With RPBE-D3//r2SCAN+rVV10, we obtain for NH3 on an amorphous SiO2 surface with an Si-CH3 density of 4.1 nm⁻² (molecularly adsorbed at 0.69 per nm²) (remark: not checked against measurements; one small patch, and a learned potential made the glass) a binding energy to the surface (negative if bound) of -0.37 eV.

With transition-state theory on r2SCAN+rVV10, we obtain for the reaction MoCl5 → MoCl4* + Cl* at a full inhibitor layer of CF3COOH (bound by CF3COOH → C2OF3* + O* + ½ H2; 3.9 per nm²) on bare Mo(110) slab (supercell area 1.54 nm², p_gas = 10 Pa) (remark: not checked against measurements; a product has no bond to the surface, and might desorb; from a constrained structure, not a true saddle; the inhibitors move aside, over an unknown barrier; the product can fall back, so it assumes a further step that takes 1 s; with estimated vibrations) a log10 of the net turnover frequency in s⁻¹ at 250 °C, neglecting competing reactions of 1.9, a log10 of the net turnover frequency in s⁻¹ at 400 °C, neglecting competing reactions of -1.7 and a log10 of the net turnover frequency in s⁻¹ at 550 °C, neglecting competing reactions of -4.0.